Computed values

Compound & Space group & Functional & Result \\
\hline
Mg2Pt3Zn & Cmmm & r2SCAN & interband ε_2 at 0.5 eV 21; interband ε_2 at 0.75 eV 14; interband ε_2 at 1 eV 14; interband ε_2 at 1.25 eV 19; interband ε_2 at 1.5 eV 20; interband ε_2 at 2 eV 15 \\
Cu2GeNiO4 & #42 & r2SCAN+U & net magnetization 0.3 Bohr magnetons per atom \\